Simulation summary

CuAl2 [I4/mcm], Mn_Cu-N_i pair, θ phase structure, 96-site supercell | r2SCAN meta-GGA | d(Mn–N) in the lowest-energy structure found 3.87 angstrom